Q: What does DFT-r2SCAN give for PbBi$_{2}$O$_{4}$ (C2/m, no. 12)?
A: The orientationally averaged effective hole mass (harmonic average) is 0.660 mₑ.

Q: What does DFT-r2SCAN give for B5PAs2Sb2 (Imm2)?
A: The orientationally averaged effective hole mass (harmonic average) is 0.221 mₑ.